DFT results

Calculations on trigonal SrLaPt2As2 (No. 164) with PET-OMat-S (machine-learned potential) yield a polycrystalline shear modulus in the Voigt-Reuss-Hill approximation of 31.62 GPa, a VRH Young's modulus of 84.11 GPa, a C11 of 159.9 GPa, a C12 of 102.8 GPa, a C13 of 37.79 GPa and a C33 of 108.2 GPa.

With PET-OMat-S (machine-learned potential), we obtain for Ba2Sr2Mg4SiGe3 (I4mm) a polycrystalline shear modulus in the Voigt-Reuss-Hill approximation of 26.02 GPa, a VRH Young's modulus of 62.59 GPa, a maximum phonon frequency at Γ (simulation cell) of 268.7 cm^-1, a mixing energy relative to BaSrMg2Si2 and BaSrMg2Ge2 in the P4mm structure of 0.312 meV/atom, a ν_VRH of 0.203 and a speed of sound (longitudinal, polycrystalline) of 4.216 km/s.

Calculations on MgBi2ZrO6 (R-3) with MACE-MPA-0 (machine-learned potential) yield a polycrystalline shear modulus in the Voigt-Reuss-Hill approximation of 51.53 GPa, a VRH Young's modulus of 129.8 GPa, a C11 of 181.2 GPa, a C12 of 79.36 GPa, a C13 of 39.08 GPa and a C33 of 145.9 GPa.

With GFN1-xTB (tight binding), we obtain for tetragonal Ga2AlBAs4 (No. 121) a polycrystalline shear modulus in the Voigt-Reuss-Hill approximation of 38.79 GPa, a VRH Young's modulus of 99.23 GPa, a C11 of 113.0 GPa, a C12 of 54.73 GPa, a C13 of 57.66 GPa and a C33 of 107.7 GPa.

With MACE-MPA-0 (machine-learned potential), we obtain for tetragonal Zr2CO (No. 123) a polycrystalline shear modulus in the Voigt-Reuss-Hill approximation of 115.4 GPa, a VRH Young's modulus of 300.4 GPa, a C11 of 401.0 GPa, a C12 of 207.8 GPa, a C13 of 141.3 GPa and a C33 of 487.7 GPa.

Calculations on ZrSiC2 (P3m1) with PET-OMAD-S (machine-learned potential) yield a polycrystalline shear modulus in the Voigt-Reuss-Hill approximation of 53.39 GPa, a VRH Young's modulus of 143.9 GPa, a C11 of 270.0 GPa, a C12 of 84.34 GPa, a C13 of 118.1 GPa and a C33 of 235.1 GPa.

With DFT-HSE06, we obtain for Cs2RbKI4 (Cmmm) a polycrystalline shear modulus in the Voigt-Reuss-Hill approximation of 4.66 GPa, a VRH Young's modulus of 12.00 GPa, a maximum phonon frequency at Γ (simulation cell) of 84.05 cm^-1, a mixing energy relative to Rb3KI4 and Cs3KI4 in the Cmmm structure of 9.323 meV/atom, a ν_VRH of 0.287 and a speed of sound (longitudinal, polycrystalline) of 2.140 km/s.

With MACE-MPA-0 (machine-learned potential), we obtain for tetragonal Sr2CuZnN (No. 123) a polycrystalline shear modulus in the Voigt-Reuss-Hill approximation of 23.64 GPa, a VRH Young's modulus of 59.80 GPa, a C11 of 78.89 GPa, a C12 of 12.25 GPa, a C13 of 22.13 GPa and a C33 of 121.9 GPa.

Calculations on rhombohedral ZnInAsSe (No. 160) with PBEsol+D3 yield a polycrystalline shear modulus in the Voigt-Reuss-Hill approximation of 25.36 GPa, a VRH Young's modulus of 67.26 GPa, a C11 of 103.6 GPa, a C12 of 47.21 GPa and a C13 of 41.68 GPa.

Calculations on tetragonal Lu3Zn2Ga (No. 123) with PET-OMat-S (machine-learned potential) yield a polycrystalline shear modulus in the Voigt-Reuss-Hill approximation of 32.57 GPa, a VRH Young's modulus of 83.70 GPa, a C11 of 84.46 GPa, a C12 of 53.85 GPa, a C13 of 55.11 GPa and a C33 of 86.48 GPa.

Calculations on cubic SrPbF6 (No. 225) with DFT-PBEsol yield a polycrystalline shear modulus in the Voigt-Reuss-Hill approximation of 17.47 GPa, a VRH Young's modulus of 46.66 GPa, a C11 of 125.5 GPa, a C12 of 8.06 GPa and a C44 of 5.28 GPa.

Calculations on ZrTiSb (P4/nmm) with PET-MAD-S 1.6 (machine-learned potential) yield a polycrystalline shear modulus in the Voigt-Reuss-Hill approximation of 25.72 GPa, a VRH Young's modulus of 71.29 GPa, a C11 of 113.4 GPa, a C12 of 103.2 GPa, a C13 of 83.35 GPa and a C33 of 181.5 GPa.

With SevenNet-l3i5 (machine-learned potential), we obtain for rhombohedral SrCu2Zn (No. 166) a polycrystalline shear modulus in the Voigt-Reuss-Hill approximation of 18.49 GPa, a VRH Young's modulus of 48.77 GPa, a C11 of 107.8 GPa, a C12 of 53.62 GPa, a C13 of 17.37 GPa and a C33 of 53.33 GPa.

Calculations on RuTeSe (Pmn21) with PET-OMat-S (machine-learned potential) yield a polycrystalline shear modulus in the Voigt-Reuss-Hill approximation of 70.08 GPa, a VRH Young's modulus of 175.2 GPa, a ν_VRH of 0.250, a speed of sound (longitudinal, polycrystalline) of 5.100 km/s, an aggregate shear-wave velocity V_S of 2.944 km/s and a Θ_D (elastic) of 352.4 K.

With MACE-MPA-0 (machine-learned potential), we obtain for hexagonal RbAuS (No. 187) a polycrystalline shear modulus in the Voigt-Reuss-Hill approximation of 13.62 GPa, a VRH Young's modulus of 36.15 GPa, a C11 of 74.39 GPa, a C12 of 49.42 GPa, a C13 of 16.58 GPa and a C33 of 36.88 GPa.

With DFT-PBEsol, we obtain for monoclinic Pb6S2Se3Te (No. 12) a polycrystalline shear modulus in the Voigt-Reuss-Hill approximation of 29.42 GPa, a VRH Young's modulus of 74.45 GPa, a ν_VRH of 0.266, a speed of sound (longitudinal, polycrystalline) of 3.360 km/s, an aggregate shear-wave velocity V_S of 1.898 km/s and a Θ_D (elastic) of 206.2 K.